First-principles data

Task: estimate the BLYP result for Hf6NiSe2 (space group P-62m) (remark: doubtful: it includes the strain energy of another functional's geometry).
Answer: formation energy -0.48 eV per atom

Q: What does WC give for β′-MoO₃ (space group P2₁/c) (remark: doubtful: it includes the strain energy of another functional's geometry)?
A: The formation energy is -2.08 eV per atom.
Measurements on MoO3 (molybdite, Pnma) find a formation enthalpy of -745.2 kJ/mol (298 K).